Calculated properties

According to rev-vdW-DF2//r²SCAN+rVV10, the reaction Mo(CO)6 → Mo(CO)5* + CO* at a full inhibitor layer of ethanethiol (bound by EtSH → C2H5S* + ½ H2; 5.0 per nm²) on clean TiN(100) (cell footprint 1.78 nm²) (remark: not checked against measurements) has an apparent barrier (transition state vs. separated reactants) of 2.03 eV, a TS energy on the inhibited surface relative to that on the uninhibited surface, each at its best site of 2.60 eV and an energy change of reaction from isolated reactants to adsorbed products of 0.67 eV.
At the transition-state theory on optB88-vdW//r²SCAN+rVV10 level, the reaction C5H13O3Si* + H2 → C5H14O3Si + H* at a full inhibitor layer of trimethoxy(propyl)silane (bound by Si(nPr)(OMe)3 + H* → SiC5H13O2* + CH4O; 2.0 per nm²) on OH-terminated a-WO₃ (4.1 OH/nm²) as a model for tungsten native oxide (1.46 nm² slab cell, gas phase at 10 Pa) (remark: r2SCAN+rVV10 missed its lab check on layers' densities and losses; one patch of a glass that a learned potential made; the adsorbed and transition states count from slightly different forms of the surface; the reference surface relaxed to a lower form) shows an activation energy of the reaction from the adsorbed state, from the local Arrhenius slope at 250 °C of 2.09 eV and a log10 of the rate constant from the adsorbed state in s⁻¹ at 250 °C of -10.2.